Simulation summary

rev-vdW-DF2//r2SCAN+rVV10 predicts that the reaction Ni* + Htfac(g) → Ni(tfac)* + H* (on O) (tfac = trifluoroacetylacetonate) at a top Ni atom (originally bonded to 5 O) on bare NiO(100) (1.38 nm² cell) (remark: not checked against measurements) has a reaction energy ΔE for taking up the ligand of -1.10 eV.
RPBE//r2SCAN+rVV10 predicts that the reaction Hf(Me2amd)* + F* + H(Me2amd)(g) → Hf(Me2amd)2* + HF(g) (Me2amd = N,N'-dimethylacetamidinate) at the added Hf atom (originally bonded to 6 F) on HfF₄(100) + 1 HfF₄ unit (1.52 nm² cell) (remark: not checked against measurements) has a reaction energy ΔE for taking up the ligand of 0.71 eV.
rev-vdW-DF2//r2SCAN+rVV10 gives the reaction Mn* + Cl* + C2H6(g) → Mn(C2H5)* + HCl(g) at a top Mn atom (originally bonded to 5 Cl) on MnCl2(10-14) (1.58 nm² cell) (remark: not checked against measurements) a reaction energy ΔE for taking up the ligand of 2.58 eV.
rev-vdW-DF2//r2SCAN+rVV10 gives the reaction Hf(dmae)2* + Hdmae(g) → Hf(dmae)3* + H* (on O) (dmae = 2-dimethylaminoethoxide) at a top Hf atom (originally bonded to 6 O) on bare m-HfO₂(-111) surface (1.31 nm² cell) (remark: not checked against measurements; a state may be metastable; crowded by its periodic images) a reaction energy ΔE for taking up the ligand of -0.81 eV.
ωB97M-V//r2SCAN+rVV10 predicts that the reaction GaCl3* + THF(g) → GaCl3(THF)* at a top Ga atom (originally bonded to 3 O) on bare (010) face of beta-phase Ga₂O₃ (1.37 nm² cell) (remark: not checked against measurements; a state may be metastable; the surface is metastable, as it has a lower form) has a reaction energy ΔE for taking up the ligand of -0.64 eV.
rev-vdW-DF2//r2SCAN+rVV10 predicts that the reaction Ga(OCH3)2* + F* + CH3OH(g) → Ga(OCH3)3* + HF(g) at the added Ga atom (originally bonded to 6 F) on GaF₃(01-12) + 1 GaF₃ unit (2.01 nm² cell) (remark: not checked against measurements) has a reaction energy ΔE for taking up the ligand of -0.15 eV.
r2SCAN+rVV10 gives the reaction Ca(HCOO)* + F* + HCOOH(g) → Ca(HCOO)2* + HF(g) at a top Ca atom (originally bonded to 7 F) on (111)-oriented CaF₂ surface (1.52 nm² cell) (remark: not checked against measurements) a reaction energy ΔE for taking up the ligand of 0.10 eV.
rev-vdW-DF2//r2SCAN+rVV10 predicts that the reaction Sr* + PEt3(g) → Sr(PEt3)* at a top Sr atom (originally bonded to 7 F) on (111)-oriented SrF₂ surface (1.29 nm² cell) (remark: not checked against measurements) has a reaction energy ΔE for taking up the ligand of -0.64 eV.